Computed values

r2SCAN+rVV10//rev-vdW-DF2 predicts that SiHI₂ on Si-terminated CoSi₂(111) with 1.3 iPr-amd nm⁻² preadsorbed (1.49 nm² cell, iPr-amd: N,N'-diisopropylacetamidinate) (remark: the same calculation in rev-vdW-DF2 missed its lab check on clean surfaces) has a formation energy w.r.t. HI(g) + SiH₄(g) + H₂(g) of -2.51 eV.
r²SCAN gives an O atom (bonded to 2 In and 1 Zn at 1.92 to 2.20 Å) in a-InZnO (In:Zn = 5:1) (no defects, quench #3) (remark: such values missed their lab check; a learned potential made the glass) a ¹⁷O NMR quadrupolar coupling parameter C_Q of 2.89 MHz and a ηQ of 0.60.
optB86b-vdW predicts that a bilayer of α-In2Se3-type In2S3 (fourfold side up) on α-In2Se3-type In2S3 (fourfold side down) in AbBcA AcBbA stacking (4 GPa pressure applied perpendicular to the layers, first letter is the lowest site, anion sites in capitals) (remark: not checked against measurements; a layer's own planes slip at some shifts, so it may keep its form only by symmetry) has an energy (enthalpy) relative to AbBcA BaCcB stacking of 350.35 meV per unit cell and an interlayer separation measured between the facing planes of atoms of 3.230 Å.
rev-vdW-DF2 gives the band of the O-H stretch of OH bonded to Si (one mode per cell) at the reacting site after the step Hf-O-H* + ZnEt2 → Hf-O-ZnEt* + C2H6 (earlier: HfCl4 binds at O-H and loses Cl as HCl, then H2O replaces the grafted group's Cl with OH, releasing HCl (three times)) on Q³ α-cristobalite SiO₂(101) surface (4.9 SiOH nm⁻²) (slab model with a cell area of 1.6 nm²) (remark: such values missed their lab check in r2SCAN+rVV10; the product may have lower forms) a harmonic frequency of 3639 1/cm.
r2SCAN molecular dynamics gives one impact of a neutral 25 eV Ar atom on Si(111) carrying a monolayer of OH, one on every top Si (normal incidence (θ = 0°), target point 0.1 Å from the highest Si atom, passing 0.70 Å from H 2.1 Å above the top and 0.18 Å from O 1.7 Å above the top, slab held at 0 K, depth below the uppermost host atom (negative values above it)) (remark: one trajectory, not a mean) an increase in potential energy at t = 326.7 fs of 12.34 eV.
r²SCAN predicts that the W_{Hf}–V_{O} pair in monoclinic hafnium dioxide (#14) (on O bonded to 3 Hf at 2.08 Å on average, magnetization 2 μB per cell at charge -2 and 1 μB per cell at charge -3) (remark: the spin is unsure; such barriers missed their lab check, and real ones can be far lower) has a classical barrier to electron trapping by the defect in charge state -2, from configuration-coordinate curves of 0.03 eV and a ΔEb for e⁻ capture (Marcus), initial charge state -2 of 0.03 eV.
HSE06+D3(BJ)//r2SCAN+rVV10 predicts that a single Sn adatom on bare β-Si3N4(0001) (remark: the same calculation in r2SCAN+rVV10 missed its lab check on metal adatoms; D3's coefficients switch near this geometry; the surface is metastable, as it has a lower form) has an adsorption energy relative to the free atom (negative = bound) of -4.137 eV.
LAK on r2SCAN geometries predicts that cubic BN (F-43m) with Si on 3.12% of the N sites (2.7×10²¹ cm⁻³) (periodic array of neutral dopants, at the undoped r2SCAN lattice, site symmetry 3m, no spin-orbit coupling) (remark: not checked against measurements; another form is close in energy, and other methods may prefer it) has a calculated mean energy of the lowest minority-spin Si p level in the gap (above the valence band edge) of 1.93 eV, a calculated bottom of the lowest minority-spin Si p level in the gap (above the valence band edge) of 1.70 eV, a calculated top of the lowest minority-spin Si p level in the gap (above the valence band edge) of 2.17 eV, a filling of the lowest minority-spin Si p level in the gap of 100 % and a share on Si of the lowest minority-spin Si p level in the gap of 27 %.